Calculations on the etch step (*Si)3Si(OH) + HF(g) → (*Si)2SiF(OH) + *SiH (HF breaking the Si-Si back bond) on (111) surface of silicon with every outermost atom terminated by a single hydrogen atom (1.15 nm² supercell) with RPBE//r²SCAN+rVV10 (remark: not checked against measurements) yield an adsorption energy before reaction (negative if bound) of -0.22 eV and a reaction energy (from the separated reactants to the product) of 0.01 eV. Calculations on the reaction SiH3CH3(g) → SiH2CH3* + H* (dissociative adsorption; SiH2CH3 goes to the Ge rest atom and H to the Ge adatom) at an adatom and the nearest rest atom (bare Ge and bare Ge) on clean Ge(111)-2×2 adatom surface (surface cell area 1.66 nm²) with r²SCAN+rVV10 (remark: not checked against measurements) yield an adsorption energy before reaction (negative if bound) of -0.28 eV and a reaction energy (from the separated reactants to the product) of -0.97 eV. With HSE06-D3(BJ)//r²SCAN+rVV10 with a ωB97M-V cluster correction, we obtain for the etch step (*O)3SiF + HCl(g) → (*O)2SiClF + *OH (HCl breaking the Si-O back bond) on a-SiO2 with a free-OH surface coverage of 1.4 groups/nm² (1.45 nm² slab cell, reaction at the Si with starting bonds of 1.58 Å to F and 1.63, 1.63 and 1.65 Å to O, of which the 1.65 Å one is cleaved) (remark: not checked against measurements; one patch of a glass that a learned potential made; one site of one small amorphous model; the surface is metastable, as it has a lower form) an adsorption energy before reaction (negative if bound) of -0.40 eV. With rev-vdW-DF2//r²SCAN+rVV10, we obtain for the ligand transfer Cl* + Hhfac → hfac* + HCl, which hands hfac to a top Hf atom (originally bonded to 4 O and 3 Cl) on m-HfO2(-111) chlorinated to 9.2 Cl per nm² (surface unit cell of 1.31 nm²) (remark: not checked against measurements; includes the strain of a crowded layer) an adsorption energy before reaction (negative if bound) of -0.45 eV. Calculations on the reaction C3H8(g) → CH(CH3)2* + H* (dissociative adsorption; CH(CH3)2 goes to the Al rest atom and H to the Al adatom) at an adatom and the nearest rest atom (bare Al and bare Al) on clean AlN(0001)-2×2 with Al adatoms (1.00 nm² cell) with HSE06-D3(BJ)//r²SCAN+rVV10 (remark: not checked against measurements) yield an adsorption energy before reaction (negative if bound) of -0.36 eV, a reaction energy (from the separated reactants to the product) of -0.69 eV and a reaction energy (from the separated reactants to the product, at the best site found) of -0.86 eV. Calculations on the reaction SiHCl3(g) → SiHCl2* + Cl* (dissociative adsorption) at the two atoms of one dimer (bare Si and bare Si) on Si0.25Ge0.75(001)-(2×1):H, with the reaction site excluded from the H coverage (surface cell area 2.51 nm²) with RPBE//r²SCAN+rVV10 (remark: not checked against measurements; one random arrangement of the alloy) yield an adsorption energy before reaction (negative if bound) of 0.27 eV and a reaction energy (from the separated reactants to the product) of -1.49 eV. Calculations on the etch step (*Ge)2(*SiH)GeH + CH3(g) → (*Ge)2(*SiH)Ge• + CH4(g) (CH3• taking H) on Si0.5Ge0.5(100)-(2×1), with one H on each dimer atom (1.22 nm² cell) with HSE06-D3(BJ)//r²SCAN+rVV10 with a CCSD(T) cluster correction (remark: not checked against measurements; one random arrangement of the alloy) yield an adsorption energy before reaction (negative if bound) of -0.09 eV, a reaction energy (from the separated reactants to the separated products) of -1.53 eV, a reaction energy (from the separated reactants to the adsorbed products, before desorption) of -1.69 eV and a desorption energy of the gaseous product of 0.16 eV. With HSE06-D3(BJ)//r²SCAN+rVV10 with a CCSD(T) cluster correction, we obtain for the etch step (*N)2(*NH)SiH + HF(g) → (*N)2(*NH)SiF + H2(g) (HF replacing H) on β-Si3N4(0001) with 6.0 × 10¹⁴ NH2/cm² and 6.0 × 10¹⁴ NH/cm² (1.50 nm² supercell) (remark: not checked against measurements) an adsorption energy before reaction (negative if bound) of -0.45 eV, a reaction energy (from the separated reactants to the separated products) of -1.52 eV, a reaction energy (from the separated reactants to the adsorbed products, before desorption) of -1.60 eV and a desorption energy of the gaseous product of 0.08 eV. Calculations on the reaction GeH4(g) + H* → GeH3* + H2(g) (exchange with a surface group; the molecule's H atom bonds to the surface group's H atom, and the rest of the molecule stays on the surface) at a surface Ga atom on H-passivated GaN(0001) (θ_H = 0.75 ML, cell area 1.05 nm²) with HSE06-D3(BJ)//r²SCAN+rVV10 (remark: not checked against measurements) yield an adsorption energy before reaction (negative if bound) of -0.75 eV, a reaction energy (from the separated reactants to the separated products) of -0.57 eV, a reaction energy (from the separated reactants to the adsorbed products, before desorption) of -0.81 eV and a desorption energy of the gaseous product of 0.24 eV. Calculations on the reaction H2O(g) → OH* + H* (dissociative adsorption; OH goes to the Si atom and H to the C atom) at an atom of a step's edge and a top atom bonded to it (bare C and bare Si) on H-covered 4H-SiC(0001) with bilayer steps, apart from the reacting sites (surface cell area 2.62 nm²) with ωB97M-V//r²SCAN+rVV10 (remark: not checked against measurements) yield an adsorption energy before reaction (negative if bound) of -1.33 eV and a reaction energy (from the separated reactants to the product) of -4.07 eV. With rev-vdW-DF2//r²SCAN+rVV10, we obtain for the etch step CH3F(g) → CH3 (on 1 O) + F (on 1 Ti) (CH3F breaking its C-F bond) on bare rutile TiO2(110) (1.15 nm² cell) (remark: not checked against measurements; sensitive to the slab's thickness) an adsorption energy before reaction (negative if bound) of -0.62 eV and a reaction energy (from the separated reactants to the product) of -1.64 eV. Calculations on the ligand transfer F* + BCl3 → Cl* + BFCl2, which hands Cl to a top Al atom (originally bonded to 3 O and 3 F; already with 2 Cl in place of as many F) on fluorine-passivated α-Al2O3(0001) with 15.3 fluorine atoms per nm² (surface unit cell of 1.37 nm²) with HSE06-D3(BJ)//r²SCAN+rVV10 (remark: not checked against measurements) yield an adsorption energy before reaction (negative if bound) of -0.42 eV.